DFT results

[DFT-r2SCAN] MgY6S8 (Fm-3m, cubic): V/N = 22 A^3/atom
[DFT-r2SCAN] Ca3SbO6 (C2/m): V/N = 14 A^3/atom